DFT results

Crystal  Space group  Case  Method  Remark  Net spin moment of the cell [μB]  Largest spin moment on one atom [μB]
In3Ga4AlP8  #6  Ru-on-Ga substitution (RuGa) (site 2 of 4), site fraction 1/8  HSE06+D3(BJ)  doubtful  0.500  0.274
LiCa3MgB3N6  R-3m  C substituting for N, 1 in 12  DFT-PBEsol  -  1  0.172
BaSr2P2O8  #166  neutral Sr vacancy (VSr), simulation box of 26 atoms  WC  -  2  0.302
BN (boron nitride)  #187  neutral B self-interstitial (B_i), biaxially strained by -3% in the (0001) plane, cell of 36 atoms  rev-vdW-DF2  -  1  0.312
LiCrTiO4  Imma  neutral Li-on-Cr antisite, 28-atom cell  DFT-PBEsol  doubtful: the moment doesn't fit the electron count, so bands are partly filled on this k-mesh  2.312  1.921
SrWO4 (strontium tungstate)  #15  neutral W vacancy (VW), simulation box of 24 atoms  DFT-PBEsol  doubtful: it relaxed to a cell whose proportions differ from the given one's by over 8%  6  1.221
Ba2ZnWO6 (barium zinc tungstate)  #225  neutral Zn vacancy (VZn), simulation box of 40 atoms  DFT-PBEsol  doubtful: the moment doesn't fit the electron count, so bands are partly filled on this k-mesh  1.891  0.140
TiSn3O8  #21  neutral interstitial F atom (F_i), simulation box of 36 atoms  DFT-PBE  -  1  0.574